1. monoclinic HfO₂ (space group P2₁/c, #14), vacancy-zirconium pair (V_{O}–Zr_{Hf}), charge -1, spin 1/2, on the O site with 4 Hf at a mean 2.20 Å, about C1 symmetry, nucleus: Zr with 6 O at 2.12 to 2.28 Å, part of the defect and with the most spin: r²SCAN on HSE06 geometries Voronoi atomic spin population ρ 0.385 electrons